Computed values

ordered In0.6Al0.4P [Cm], neutral point defect Vac_In (site 2 of 3), 30 atoms per supercell, pure elements as reference / PBEsol (remark: doubtful) / defect formation energy 4.43 eV
Nb3W4 [R3], neutral point defect Vac_W (site 2 of 2), 35-site supercell, μ_Nb at the Nb-rich limit / HSE06 (remark: doubtful: it includes the strain energy of another functional's geometry) / defect formation energy 4.47 eV
V8Rh [I4/mmm], neutral Rh-on-V antisite (next to 8 V), 27-atom cell, Rh-rich / r2SCAN+rVV10+SOC (remark: doubtful: it includes the strain energy of another functional's geometry) / defect formation energy -1.60 eV
ordered W0.5Mo0.5S2, neutral point defect S_W in a sheet, 24 atoms per supercell, pure elements as reference / LDA (remark: doubtful: it includes the strain energy of another functional's geometry) / defect formation energy 5.74 eV
ScCu5Ga7 [C2], neutral point defect C_i, 26 atoms per supercell, pure elements as reference / PBEsol / defect formation energy 2.96 eV
Ti2NbSi2 [P4/mbm], neutral point defect Nb_Ti, 30 atoms per supercell, pure elements as reference / HSE06 (remark: doubtful: it includes the strain energy of another functional's geometry) / defect formation energy -0.02 eV
MnSn4Te5 [I4], neutral point defect Vac_Te (next to 2 Mn and 4 Sn), 30 atoms per supercell, pure elements as reference / LDA (remark: not the ground state; doubtful: it includes the strain energy of another functional's geometry) / defect formation energy 2.36 eV
Au2CuSn4 [C2/m], neutral point defect Sn_i, 28 atoms per supercell, pure elements as reference / SG4 (remark: doubtful: it includes the strain energy of another functional's geometry) / defect formation energy 1.09 eV
NbW3S2Se6 [Imm2], neutral Se-on-W antisite (next to 4 S and 2 Se), 24-atom cell, from the pure elements / rVV10 / defect formation energy 3.85 eV
Ba3In3Ga2 [P63/mmc], neutral Ga vacancy, 32-atom cell, from the pure elements / PET-OMAD-S (machine-learned potential) / defect formation energy 1.10 eV
WIr2Co [Amm2], neutral point defect Co_Ir (site 2 of 3), 32 atoms per supercell, pure elements as reference / SevenNet-0 (machine-learned potential) / defect formation energy 0.27 eV
LaPdAl11 [P-1], neutral point defect Vac_Al (next to 9 Al, 2 La and 1 Pd), 26 atoms per supercell, pure elements as reference / PBEsol / defect formation energy 0.64 eV
TaTi2Si3 [P2/m], neutral point defect Vac_Ta, 36 atoms per supercell, pure elements as reference / SG4 (remark: doubtful: it includes the strain energy of another functional's geometry) / defect formation energy 2.02 eV
Pt4SSe3Te4 [Pm], neutral point defect Vac_Se (site 2 of 3), 24 atoms per supercell, pure elements as reference / MS1 (remark: doubtful: it includes the strain energy of another functional's geometry) / defect formation energy 1.46 eV
Ca3SnSe4 [Cmmm], neutral point defect Ca_i, 32 atoms per supercell, pure elements as reference / MACE-MPA-0 (machine-learned potential) (remark: doubtful) / defect formation energy 0.86 eV
Pb5SSe3Te [I4mm], neutral Pb vacancy (next to 5 Se and 1 Te), 30-atom cell, from the pure elements / LDA / defect formation energy 2.27 eV
MgRuSi4 [Fmmm], neutral point defect Si_i, 24 atoms per supercell, pure elements as reference / WC (remark: doubtful: it includes the strain energy of another functional's geometry) / defect formation energy 2.09 eV
Ca2CrTaO6 [C2/m], neutral Cr vacancy, 40-atom cell, from the pure elements / HSE06 (remark: not the ground state; doubtful: it includes the strain energy of another functional's geometry) / defect formation energy 10.42 eV
InAlPAs [R3m], neutral point defect Al_P (next to 1 Al and 3 In), 32 atoms per supercell, pure elements as reference / LDA (remark: doubtful: it includes the strain energy of another functional's geometry) / defect formation energy 2.61 eV
CdHgSSe [Cm], neutral point defect Vac_Se (next to 1 Cd and 3 Hg), 32 atoms per supercell, pure elements as reference / LDA (remark: doubtful: it includes the strain energy of another functional's geometry) / defect formation energy 2.26 eV
InAl3PAs3 [Pmm2], neutral point defect P_In, 32 atoms per supercell, pure elements as reference / r2SCAN+D3(BJ) (remark: doubtful: it includes the strain energy of another functional's geometry) / defect formation energy 2.60 eV
In5Ga3As4Sb4 [P1], neutral point defect As_Ga (site 2 of 3), 32 atoms per supercell, pure elements as reference / r2SCAN+SOC (remark: doubtful: it includes the strain energy of another functional's geometry) / defect formation energy 1.53 eV
CaMg2La [Fm-3m], neutral point defect Vac_Mg, 32 atoms per supercell, pure elements as reference / MS0 (remark: doubtful: it includes the strain energy of another functional's geometry) / defect formation energy 1.08 eV
Rh4CuAl3 [R-3m], neutral point defect Vac_Al (8-fold site), 32 atoms per supercell, pure elements as reference / PBEsol (remark: doubtful: two programs disagree under PBEsol) / defect formation energy 4.03 eV